Simulation summary

Calculations on zinc impurity atoms dissolved in ZrB2 (space group #191) (rich limits set by the pure elements or spontaneous vacancies, ignoring other compounds) with DFT (r2SCAN) (remark: this method missed its lab check; may not be converged with the cell's size; this route is in doubt) yield an activation energy for Zr-vacancy-mediated diffusion at equilibrium under Zr-rich conditions, referenced to the most stable site of 13.27 eV and an equilibrium activation energy Q for diffusion via Zr vacancies in the B-rich limit, measured from its lowest-energy site of 6.60 eV.